* CsCl-type MgTb: PBEsol+SOC calculated energy gap 0.00 eV
* SiSe2 in P-4m2, sheet, 1 layer: rVV10 E_vac − E_CBM 3.85 eV